{"formula": "GaCr₃N", "sg": "P-4m2", "xc": "DFT-r2SCAN", "magnetization M [Bohr magnetons per atom]": 0.00}